Formula & Symmetry & System & Functional & Remark & Result \\
\hline
monoclinic HfO₂ & P2₁/c & substitutional lanthanum impurity at the hafnium site, total magnetic moment 3 μB for q = +2 and 2 μB for q = +1 & HSE06 + one-dimensional multiphonon theory & the same atoms are lower as another defect; the host also self-traps holes; from an extrapolated curve; such values missed their lab check badly, and real capture can be far faster & direct multiphonon hole capture cross-section at 300 K, charge state +1 2.9e-19 cm²; direct multiphonon hole capture cross-section at 150 K, charge state +1 1.4e-21 cm²; direct multiphonon hole capture cross-section at 450 K, charge state +1 3.3e-18 cm²; hole capture coefficient C_p at 300 K by direct multiphonon capture, initial charge state +1 1.9e-12 cm³/s; E_a(σ_p) near 300 K, q = +1 before capture 0.17 eV \\
quartz (SiO₂) & P3₂21 & potassium in an interstitial position, total magnetic moment 0 μB for q = +1 and 1 μB for q = 0 & HSE06 + one-dimensional multiphonon theory & one charge is never the lowest (negative U); one vibration describes it poorly; from an extrapolated curve; other routes probably dominate; such values missed their lab check badly, and real capture can be far faster & direct multiphonon electron capture cross-section at 300 K, charge state +1 3.2e-24 cm²; direct multiphonon electron capture cross-section at 450 K, charge state +1 1.7e-20 cm²; C_n (300 K, direct multiphonon capture, defect charge q = +1 before capture) 5.4e-17 cm³/s \\
ZnGaInO₄ & P2/m & substitutional gold impurity at the gallium site, ordered cations, spin moment of 1 μB in the +1 charge state and 0 μB in the 0 charge state & HSE06 + one-dimensional multiphonon theory & other routes probably dominate; such values missed their lab check badly, and real capture can be far faster & direct multiphonon electron capture cross-section at 300 K, charge state +1 1.4e-21 cm²; direct multiphonon electron capture cross-section at 150 K, charge state +1 1.3e-22 cm²; direct multiphonon electron capture cross-section at 450 K, charge state +1 1.3e-20 cm²; C_n (300 K, direct multiphonon capture, defect charge q = +1 before capture) 3.2e-14 cm³/s; E_σ for electron capture near 300 K, initial charge state q = +1 0.13 eV; direct multiphonon hole capture cross-section at 300 K, charge state 0 4.5e-18 cm² \\
wurtzite GaN & - & substitutional cobalt impurity at the gallium site, total magnetic moment 4 μB for q = 0 and 3 μB for q = -1 & DD-r2SCAN + one-dimensional multiphonon theory with HSE06 coupling & other routes probably dominate; depends on where the coupling is taken; such values missed their lab check badly, and real capture can be far faster & direct multiphonon electron capture cross-section at 300 K, charge state 0 3.1e-24 cm² \\